[harmonic transition-state theory on r2SCAN+rVV10//rev-vdW-DF2] elementary step Si2* → 2 Si* on NiAl(110) with mixed Al/Ni termination (remark: the same calculation in rev-vdW-DF2 missed its lab check on barriers; the saddle has no imaginary mode on a rigid slab): log10 of the forward rate coefficient in s⁻¹ at 200 °C = 8.6, log10 of the forward rate coefficient in s⁻¹ at 300 °C = 9.3, log10 of the forward rate coefficient in s⁻¹ at 400 °C = 9.8, base-10 logarithm of the per-site reverse rate constant in s⁻¹ at 300 °C and unit coverages = 12.3
[r2SCAN+rVV10] amorphous SiO2 with 4.1 OH/nm², reaction C5H13O3Si* + H* → C5H14O3Si at a full inhibitor layer of trimethoxy(propyl)silane (bound by Si(nPr)(OMe)3 + H* → SiC5H13O2* + CH4O; 2.8 per nm²), slab cell with a surface area of 1.45 nm² (remark: this method missed its lab check on layers' densities and losses; one patch of a glass that a learned potential made; the slab has a lower form): E_rxn, adsorbed final state = 2.75 eV, E_rxn, separated final state = 3.75 eV, by-product desorption energy = 1.00 eV